DFT results

Q: What does r2SCAN give for the (11-20) surface of LiAg3Au3 (space group P63/m)?
A: The E_surf is 0.9 J/m².

Q: What does r2SCAN+rVV10 give for the (001) surface of rhombohedral S16W7Y (space group R3m)?
A: The E_surf is 0.2 J/m².

Q: What does r2SCAN+rVV10 give for the (111) surface of orthorhombic La2O4Zn (space group Cmce)?
A: The E_surf is 1.1 J/m².

Task: estimate the r2SCAN result for the (123) surface of Cu2MgSnSe4 (space group I-4) (remark: may be polar).
Answer: E_surf 0.5 J/m²

Q: What does r2SCAN give for the (001) surface of Nd2CoC (space group Immm)?
A: The E_surf is 0.6 J/m².

Q: What does r2SCAN give for the (212) surface of tetragonal MnPt2Ti (space group P4/mmm)?
A: The E_surf is 2.0 J/m².

Task: estimate the RPBE result for the (110) surface of Pd5B (space group P21/c).
Answer: E_surf 1.1 J/m²

Q: What does r2SCAN give for the (210) surface of orthorhombic CdN2Si (space group Pna21)?
A: The E_surf is 1.8 J/m².